{"compound": "wurtzite-derived Zn2PN3", "method": "AMSET without the carriers' screening of phonons (r2SCAN's bands fitted to HSE06's, with spin-orbit coupling)", "fraction of electron scattering due to polar phonons in the pure crystal at 900 K [%]": 96, "n-type power factor anisotropy at 900 K (AMSET, best-axis peak over worst-axis value at the same doping)": 1.2, "AMSET power factor at 900 K and optimal electron doping along the most favourable axis [μW/(cm K²)]": 4.2, "electron conductivity σ_n at 900 K (10¹⁹ electrons/cm³, AMSET) [S/cm]": 31, "electron mobility at n = 10¹⁹ cm⁻³ and 900 K (AMSET) [cm² V⁻¹ s⁻¹]": 19}